First-principles data

[HSE06] RbGeCl3 (Pmn21): formation enthalpy = -1.29 eV atom⁻¹
[PBEsol+D3(BJ)] CsLiTeSe (P3m1, trigonal) (remark: doubtful: it includes the strain energy of another functional's geometry): formation enthalpy = -0.77 eV atom⁻¹
[MACE-MPA-0 (machine-learned potential)] CsCl-type LaIn (Pm-3m): formation enthalpy = -0.52 eV atom⁻¹
[HSE06] Sc-Pt-Au compound ScPtAu7 (Imm2, orthorhombic): formation enthalpy = -0.31 eV atom⁻¹
[PBEsol] zirconium aluminum gallium nitride Zr6AlGaN2 (Amm2, orthorhombic): formation enthalpy = -1.14 eV atom⁻¹
[r2SCAN+rVV10] Hg2Sn2Se3Te (Amm2): formation enthalpy = -0.19 eV atom⁻¹
[PET-OMat-S (machine-learned potential)] iron nickel boride FeNi7B4 (Cmm2, orthorhombic): formation enthalpy = -0.27 eV atom⁻¹
[HSE06] Ag-In-La-Bi compound AgIn2LaBi2 (P-3m1, trigonal) (remark: doubtful: it includes the strain energy of another functional's geometry): formation enthalpy = -0.25 eV atom⁻¹
[MACE-MPA-0 (machine-learned potential)] Zr4S6SeTe (P3m1, trigonal) (remark: doubtful: it includes the strain energy of another functional's geometry): formation enthalpy = -1.41 eV atom⁻¹
[PET-OMat-S (machine-learned potential)] strontium platinum silicide Sr2Pt4Si3 (I-4m2, tetragonal): formation enthalpy = -0.87 eV atom⁻¹
[PBEsol] cesium potassium phosphide CsKP3 (Fmmm, orthorhombic): formation enthalpy = -0.45 eV atom⁻¹
[r2SCAN] Sb5Ga2P6As (R3m, rhombohedral) (remark: doubtful: it includes the strain energy of another functional's geometry): formation enthalpy = 0.08 eV atom⁻¹
[vdW-DF-cx] W-Zn-Al compound WZnAl2 (I-4m2, tetragonal): formation enthalpy = -0.08 eV atom⁻¹
[OFR2] Ca-Rh compound Ca2Rh (I4/mcm, tetragonal) (remark: doubtful: it includes the strain energy of another functional's geometry): formation enthalpy = -0.28 eV atom⁻¹
[HSE06] tin copper telluride Sn6CuTe2 (P-62m, hexagonal): formation enthalpy = 0.12 eV atom⁻¹
[SevenNet-0 (machine-learned potential)] Mo2WN (P63/mmc): formation enthalpy = -0.15 eV atom⁻¹